| Compound | Space group | System | Functional | Remark | Result |
|---|---|---|---|---|---|
| InS | Pnnm | F on S's site | DD-RSH-CAM | - | charge-state transition level (+1/-1) referenced to the VBM 1.89 eV; charge-state transition level (+1/-1) under the CBM 0.51 eV |
| C20H14O2 | P-1 | Cl on O's site | r²SCAN+rVV10 with HSE06 band edges | further charges may be stable | zero-phonon transition energy for electron capture by the q = +1 defect 2.27 eV; lattice reorganization energy λ (e⁻ capture, initial q = +1) 0.15 eV; mean phonon energy ħω for electron capture at q = +1 85 meV; configuration-coordinate crossing-point barrier for electron capture by the +1 charge state 7.33 eV; luminescence peak if a centre of charge +1 captures an electron radiatively 2.12 eV; photoluminescence linewidth at 300 K for recombination of a conduction-band electron with the defect in charge state +1 0.28 eV |
| CaCdSe4Sn2 | P2/m, No. 10 | calcium vacancy, under the most favorable growth conditions for the defect | r²SCAN+rVV10 with HSE06 band edges | - | formation energy (EF = Eg/2) -0.04 eV |
| (110)-oriented MgS2Zn surface | Pna2_1, No. 33 | ZnS-terminated, with ZnS beneath, from the bulk band edges | r2SCAN meta-GGA | - | EA 3.3 eV |
| In7GaP8 | F-43m | Ga vacancy | r²SCAN+rVV10 with HSE06 band edges | further charges may be stable | photoluminescence linewidth at 300 K for recombination of a conduction-band electron with the defect in charge state -2 0.20 eV |
| SbSnTe3 | P2_1/m, No. 11 | - | r²SCAN+rVV10 | - | dNN(Sb–Te) 2.95 Å; dNN(Sn–Te) 2.99 Å |
| 3C-carborundum | F-43m, No. 216 | pair made of nitrogen replacing carbon and nitrogen replacing carbon | HSE06 hybrid DFT | - | pairing energy ((N(C)-N(C))^•• formed from N(C)^• + N(C)^•, positive if bound) -0.48 eV |
| SbSn5Y8 | I-4, No. 82 | migration of the yttrium interstitial, path: the easiest | r²SCAN on a learned potential's paths | - | migration energy 1.05 eV |
| HfZrO4 | Pc | Ga on Hf's site next to La on Zr's site, an ordered alloy | r2SCAN meta-GGA | some electrons of Ga_Hf–La_Zr(-4) may be the host's own; the host may rearrange around Ga_Hf–La_Zr(-4) | metastable charge-state transition level (-3/-4) referenced to the VBM 4.58 eV |
| As2CaZn2 | P-3m1, No. 164 | calcium-on-zinc antisite, under the most favorable growth conditions for the defect | r²SCAN with HSE06 band edges | - | formation energy (EF = Eg/2) 1.11 eV |
| wurtzite zinc(II) oxide | - | migration of the molybdenum interstitial, q = +3, unpaired electrons: 3 | HSE06 hybrid DFT | In r2SCAN a form with the displaced host atom further from the guest, or the host further rearranged, lies up to 0.2 eV below the lowest compact form; this method missed its lab check | migration barrier in the (0 0 1) plane 1.13 eV |
| Cs2HgO2 | I4/mmm | (101) surface, ending in Cs over O, from the bulk band edges | r²SCAN+rVV10 | - | EA 0.7 eV |